Calculations on an aluminum-for-magnesium substitution in parascandolaite (KMgF3) (in the growth that favours it most) with r2SCAN with HSE06 band edges (remark: further charges may be stable) yield a midgap formation energy of -1.50 eV.

Calculations on a neutral Ba vacancy in Ba2YFe3O8 [P4/mmm] (Ba-rich) with r2SCAN+U yield a total magnetic moment change ΔM of 0.0 Bohr magnetons.

With r²SCAN, we obtain for the Ca2MgMoO6 (001) surface [P21/c] (top layer 2 O, then MgMo, from the bulk band edges) an E_vac − E_CBM of 3.96 eV.

With HSE, we obtain for a pair made of an aluminum-for-titanium substitution and a gallium-for-titanium substitution in rutile TiO2 [P42/mnm] (remark: sensitive to the host's soft mode) an E_b (isolated defects minus complex) for (Al_Ti-Ga_Ti)[0] formed from Al_Ti[+1] + Ga_Ti[−1] of 0.49 eV and an E_b (isolated defects minus complex) for (Al_Ti-Ga_Ti)[−2] formed from Al_Ti[−1] + Ga_Ti[−1] of 0.13 eV.

With r²SCAN, we obtain for the BaYMn2O5 (001) surface [P4/mmm] (top layer Mn, then 2 O) a WF of 3.10 eV.

With r²SCAN, we obtain for a pair made of a gallium-for-magnesium substitution and the oxygen vacancy in MgO [Fm-3m] a lowest energy found relative to the nearest-neighbour configuration for defects 3.64 Å apart in charge state +3 of -0.11 eV and a lowest energy found relative to the nearest-neighbour configuration for defects 4.7 Å apart in charge state +3 of -0.14 eV.

With r²SCAN, we obtain for the (101) surface of CeIr2Si2 [I4/mmm] (ending in Si over Ir) a local magnetic moment of the topmost Ce atoms of 0.91 Bohr magnetons.

With r²SCAN, we obtain for the Cu7Al (110) surface [Fm-3m] (top layer half a layer of Cu, then Cu3Al) an isotropic surface stress f (tensile positive) of 1.7 N/m.

Calculations on the neutral yttrium vacancy in Y2FeIr4Ge3 [P-4m2] (Y-rich) with r²SCAN yield an energy of formation of 4.34 eV.

With HSE, we obtain for the fluorine–vacancy pair moving on the oxygen sublattice in monoclinic HfO2 (q=+3) (remark: The guest and the vacancy have formal charges of one sign, so they may repel, and be kept together only by the definition) a ΔE_m for migration in the (1 0 0) plane of 1.46 eV and a maximum saddle-point energy of jumps in which the solute moves of 0.81 eV.

With r²SCAN, we obtain for the half-Heusler ScPdSb (111) surface (top layer Sc, then Pd, from the bulk band edges) an ionisation energy of 3.33 eV.

Calculations on the Cu–In exchange defect in CaCuIn2 [Cmcm] (charge: 0) with r²SCAN yield a swap energy ΔE_swap for two nearby atoms of 0.80 eV.